Calculations on trigonal Se [#154] (-4.5% uniaxial strain along [1-100]) with PBE+D3(BJ) yield a lattice constant a of 3.941 Å, a lattice constant c of 5.176 Å, a density of 5.483 g cm⁻³, a mean nearest-neighbour distance of 2.448 Å, a min. Se–1NN distance of 2.448 Å and a maximum first-shell Se–neighbour separation r_max of 2.461 Å. In the lab, unstrained Se (hexagonal, P3121) shows a = 4.366, c = 4.959 Å (298 K). In the lab, unstrained Se (metallic, P3121) shows a density of 4.79 g/cm³ (298 K).